DFT results

crystal, symmetry, case, expt., functional, remark, work function [eV]
Ta3Se4S2, -, sheet, -, DFT (PBE), -, 4.77
Pt₂InAs (100) surface, #31, t_film = 5.6 Å, -, DFT (PBE), -, 4.67
hcp Ru (101̄0) surface, -, t_film = 7.0 Å, "work function 4.6 eV (single crystal, (10-10) face, recommended from several methods)", DFT-LDA, -, 5.21
L12 NbRu₃ (111) surface, -, t_film = 4.5 Å, -, DFT (PBE), -, 4.68
NbO₂, #194, "2D sheet, 1 monolayer", -, r2SCAN meta-GGA, -, 7.20
V₃Mn (010) surface, #65, t_film = 4.2 Å, -, DFT (PBE), doubtful, 4.69
L11 NiCu (101̄0) surface, #166, t_film = 4.3 Å, -, DFT (PBEsol), -, 4.94
Ta₂Nb₃CN₄ (110) surface, #139, t_film = 8.8 Å, -, DFT (PBEsol), -, 3.37
Th2SiGe, -, "(010) film, about 12 Å thick (on the ordered crystal's own axes), with Lu for the outermost Th", -, DFT (PBEsol), -, 3.69
PtNiSi2, Pmn21, "(100) surface, 5.2 Å film", -, DFT-LDA, -, 4.95
NbMoSe₄, #8, "2D sheet, 1 monolayer", -, DFT (PBE), -, 5.43
HfBiZn (110) surface, #123, t_film = 6.8 Å, -, DFT (PBEsol), "doubtful: the cells may differ in a second way, such as a distortion that only some of them made, so their differences needn't come from the stated change", 4.39
ordered In₀.₅Ga₀.₅Bi, -, "(001) slab, ~15 Å thick, outermost Bi replaced by P", -, DFT (PBEsol), -, 5.24
YAgSb2, P4/nmm, "(100) surface, 6.4 Å film", -, DFT (PBEsol), -, 4.34
PtCdPb, -, "(110) slab, ~9 Å thick, outermost Cd replaced by Li", -, DFT (PBE), -, 4.06
ThB₆ (311) surface, #221, t_film = 3.7 Å, ThB6 (Pm-3m): work function 2.92 eV (Richardson constant 0.3 A/cm2K2), r2SCAN meta-GGA, -, 3.90
LaCuAl₃ (100) surface, #107, t_film = 6.4 Å, -, r2SCAN meta-GGA, -, 3.84
NbZn₃, -, "(111) slab, ~9 Å thick, outermost Zn replaced by Ag", -, AM05, -, 4.52
SnSTe, #156, "2D sheet, 1 monolayer", -, PBEsol+D3, doubtful, 5.61
TaWS4, Cm, "sheet, 1 layer", -, r2SCAN+rVV10, -, 6.00
CrTaO₄ (100) surface, #65, t_film = 6.5 Å, -, DFT (PBE), -, 5.03
ZrPtSi (110) surface, #216, t_film = 4.3 Å, -, rev-vdW-DF2, -, 3.85
B₃N₂P (010) surface, #8, t_film = 8.0 Å, -, DFT-LDA, -, 5.99
ordered W₀.₅Mo₀.₅Te₂, #31, "2D sheet, N = 2 layers", -, PBE+D3(BJ), -, 4.39
TiSi, Cmmm, "(100) surface, 16.3 Å film", -, DFT (PBEsol), -, 3.87
ZrTiSi4, Amm2, "(010) surface, 3.6 Å film", -, DFT (PBE), -, 4.34
WSiC2, P3m1, "(11-20) surface, 4.6 Å film", -, optB86b-vdW, -, 4.60
ordered NbW₀.₅Mo₀.₅ (010) surface, #65, t_film = 6.8 Å, -, DFT (PBEsol), -, 4.75
hcp Ag (101̄0) surface, -, t_film = 7.4 Å, Ag (phase not stated): work function 4.3 eV (vacuum work function), DFT (PBE), -, 4.39
rock-salt ThSb (001) surface, -, t_film = 18.9 Å, -, r2SCAN+rVV10, -, 3.47
BaGa₄Sn (112̄0) surface, #156, t_film = 4.8 Å, -, r2SCAN meta-GGA, -, 3.64
ordered Hf₀.₇₅Ti₀.₂₅Se₂, -, "point defect Sb_Se (site 1 of 4) in a sheet, on 1 of 24 sublattice sites", -, DFT (PBEsol), -, 5.33